First-principles data

compound & case & theory & remark & Hf 4f7/2 binding energy (referenced to the vacuum level of the adsorbate-free surface, calibrated to one measured line) [eV] \\
\hline
bare monoclinic HfO2(001) & surface Hf atom (bonded to 4 O and 3 H, and to B of the adsorbate; 0.8 Å below the adsorbate-free surface's top heavy atom) beside reacted B2H6 (split into BH2 (on Hf and O) and BH4 (on Hf)), coverage 0.95 per nm² & PBEsol ΔSCF on r2SCAN+rVV10 geometries & its lab check passed, but had no case like this; the surface is metastable, as it has a lower form; its calibration, in a metal, may not carry over; other products may be lower; less sure for a transition metal in a compound & 21.62 \\
bare hexagonal La$_2$O$_3$(0001) surface & Hf atom (bonded to 4 Cl, and to O of the surface) of intact adsorbed HfCl4, adsorbed at an areal density of 0.83/nm² & r2SCAN ΔSCF on r2SCAN+rVV10 geometries & its lab check passed, but had no case like this; its calibration, in a metal, may not carry over; a little less sure, as it converged slowly; less sure for a transition metal in a compound & 21.59 \\